r2SCAN + spin-orbit coupling run on hexagonal Na₂CdSn intermetallic (space group P6₃/mmc), conduction electrons (remark: The undoped crystal's own electrons and holes change the coefficient by 10 μV/K or more up to 10²⁰ per cm³ at 300 K, up to 10²⁰ at 600 K and up to 10²⁰ at 900 K, and the second set's often at heavier doping and lower temperature too. Those values, of which some even have their sign reversed, hang on the overlap, and on giving electrons and holes the same relaxation time. r2SCAN can close a real gap. HSE06 gives these bands no gap) finished: thermopower S with 1e+18 carriers/cm³ at 900 K = 4 μV/K, thermopower S with 1e+19 carriers/cm³ at 900 K = 1 μV/K, thermopower S with 1e+20 carriers/cm³ at 900 K = -23 μV/K, thermopower S with 1e+21 carriers/cm³ at 900 K = -84 μV/K
r²SCAN run on monoclinic Ba₄Mg(CN₂)₄F₂ (space group P2₁/c) finished: electron–LO-phonon coupling constant αe = 4.86, electron-polaron binding energy Eb = 222 meV, Fröhlich α (holes) = 5.38, h⁺ polaron binding energy = 248 meV, average LO phonon energy = 43 meV
r²SCAN run on triclinic Pb₂VO₂F₅ (space group P1̄) (remark: without LO-TO splitting) finished: ω_max(Γ) = 930 cm-1
r2SCAN+rVV10 run on rhombohedral Li(O₂)₄ (space group R3̄m) finished: one-dimensional rms displacement of Li atoms at 298 K = 0.156 angstrom, one-dimensional rms displacement of O atoms at 298 K = 0.165 angstrom
r2SCAN and r2SCAN+rVV10 run on monoclinic C₁₂H₂₂CaO₁₄ (calcium gluconate) (space group C2) (remark: signs depend on the cell's orientation) finished: EO coefficient r22 = 1.10 pm/V, EO coefficient r43 = 0.41 pm/V, EO coefficient r61 = -0.31 pm/V, EO coefficient r52 = -0.19 pm/V, EO coefficient r32 = 0.18 pm/V, EO coefficient r41 = 0.06 pm/V
r2SCAN + spin-orbit coupling run on delafossite SmCuO₂, p-type carriers finished: peak τ-scaled power factor σS²/τ at room temperature = 35 ×10¹⁰ W/(m K² s), peak τ-scaled power factor σS²/τ at 600 K = 56 ×10¹⁰ W/(m K² s), peak τ-scaled power factor σS²/τ at 900 K = 62 ×10¹⁰ W/(m K² s)
r2SCAN+rVV10 run on monoclinic strontium calcium telluride Sr₅CaTe₆ (space group C2/m) finished: one-dimensional rms displacement of Sr atoms at 0 K = 0.045 angstrom, one-dimensional rms displacement of Ca atoms at 0 K = 0.057 angstrom, one-dimensional rms displacement of Te atoms at 0 K = 0.041 angstrom
r²SCAN run on orthorhombic barium strontium oxide Ba₃Sr₄O₇ (space group Immm) finished: strongest infrared line wavenumber = 105 cm-1, intensity of the strongest IR band = 1896 km/mol, total infrared intensity = 9588 km/mol, highest polar longitudinal optical phonon frequency = 451 cm-1
r²SCAN run on monoclinic MgP₂O₆ (magnesium metaphosphate) (space group C2/c) finished: ε∞ = 2.54, ionic permittivity = 3.16, index of refraction = 1.59, double refraction = 0.045, sub-bandgap reflectance = 0.053, electronic polarisability = 8.22 Å³ per formula unit; vs observed: MgP2O6 (amorphous): refractive index 1.4974 (at 546.06 nm, melt-quenched glass)
r²SCAN run on monoclinic ZnTeO₄ (space group P2/c), T = 300 K finished: lattice thermal conductivity (κl) along [100] = 6.3 W m-1 K-1, b-axis lattice thermal conductivity = 5.3 W m-1 K-1, κL,c = 6.7 W m-1 K-1
PBEsol + spin-orbit coupling run on bismuth-IV (space group Cmce) finished: critical temperature for superconductivity with Coulomb parameter μ* = 0.10 = 8.4 K, critical temperature for superconductivity with Coulomb parameter μ* = 0.16 = 6.8 K
r2SCAN + spin-orbit coupling run on CaAl2Si2-type BaCd₂As₂, conduction electrons (remark: The undoped crystal's own electrons and holes change the coefficient by 10 μV/K or more up to 10¹⁸ per cm³ at 900 K, and the second set's often at heavier doping and lower temperature too. Those values hang on the gap, and on giving electrons and holes the same relaxation time. r2SCAN usually makes a gap too narrow. HSE06 gives these bands a gap of 0.88 eV) finished: thermopower S with 1e+18 carriers/cm³ at 600 K = -454 μV/K, thermopower S with 1e+19 carriers/cm³ at 600 K = -259 μV/K, thermopower S with 1e+20 carriers/cm³ at 600 K = -90 μV/K
r2SCAN+U run on rhombohedral cobalt platinum fluoride CoPtF₆ (space group R3̄), T = 600 K finished: phonon frequency below which 50% of the heat is carried = 56 cm-1, phonon frequency below which 90% of the heat is carried = 166 cm-1
r2SCAN+U run on rhombohedral CaFe₂Sb₂(PO₄)₆ (space group R3̄) finished: average on-site force constant of Ca = 88 N/m, average on-site force constant of Fe = 271 N/m, average on-site force constant of Sb = 634 N/m, average on-site force constant of P = 1005 N/m, average on-site force constant of O = 361 N/m
r²SCAN run on hexagonal LiNbO₂ (lithium niobite) (space group P6₃/mmc), T = 600 K finished: median mean free path of heat carriers = 8.1 nm, median vg of heat-carrying phonons = 4.4 km s⁻¹, median relaxation time of heat-carrying phonons = 1.8 ps
r²SCAN run on trigonal silver scandium titanium sulfide Ag₂Sc₂TiS₆ (space group P3̄1m), T = 300 K finished: 50% thermal conductivity accumulation frequency at 100 nm grain size = 147 cm-1, 90% thermal conductivity accumulation frequency at 100 nm grain size = 302 cm-1